Within r2SCAN+rVV10, O7Pb3Ti2 in I4/mmm is found to have a magnetization M of 0.00 μB/atom.
Within r2SCAN+rVV10, Ca2FeH6 in Fm-3m is found to have a magnetization M of 0.00 μB/atom.